compound; space group; method; result; experimental value
ordered Cs0.5Rb0.5Si; C2/c; HSE06; calculated VBM–CBM gap 1.83 eV; -
Mg3N2 (magnesium nitride); R-3c; PBE; "theoretical density 2.73 g/cm³; cohesive energy per atom 3.70 eV per atom"; Mg3N2 (Ia-3): density = 2.7 g/cm³, cohesive energy = 442.96 kcal/mol (enthalpy of atomisation at 298.15 K)